Computed values

We ran r2SCAN+rVV10 on BaCa2PSb [P4mm, #99] and found that its barium phonon band centre is 65 cm⁻¹, its calcium phonon band centre is 173 cm⁻¹, its antimony phonon band centre is 83 cm⁻¹ and its phosphorus phonon band centre is 236 cm⁻¹.
When CaCrSi4O10 [P4/ncc] is calculated with r2SCAN+U, the calcium phonon band centre is 203 cm⁻¹, the chromium phonon band centre is 248 cm⁻¹, the silicon phonon band centre is 604 cm⁻¹ and the oxygen phonon band centre is 514 cm⁻¹.
When RhSnZr [P-62c, #190] is calculated with DFT-r2SCAN, the zirconium phonon band centre is 144 cm⁻¹, the rhodium phonon band centre is 144 cm⁻¹ and the tin phonon band centre is 145 cm⁻¹.
When MoSi2-type PdTi2 [I4/mmm, #139] is calculated with DFT-r2SCAN, the titanium phonon band centre is 227 cm⁻¹ and the palladium phonon band centre is 105 cm⁻¹.